Calculated properties

hydroxylated monoclinic HfO2(-111), with 2.3 terminal OH and 2.3 bridging OH per nm², surface Hf atom (bonded to 6 O, and to Cl of the adsorbate; 1.9 Å below the adsorbate-free surface's top heavy atom; one of 2 alike) beside the adsorbed product of the step O-MoCl4* + H2O → O-MoCl3(OH)* + HCl (earlier: MoCl5 binds at O-H and loses Cl as HCl), coverage 0.76 per nm² by HSE06 ΔSCF on r²SCAN+rVV10 geometries (remark: its lab check passed, but had no case like this; its calibration, in a metal, may not carry over; the product may have lower forms; less sure for a transition metal in a compound) -> core-level Hf 4f7/2 binding energy (from the vacuum level of the adsorbate-free surface, calibrated to one measured line) 21.44 eV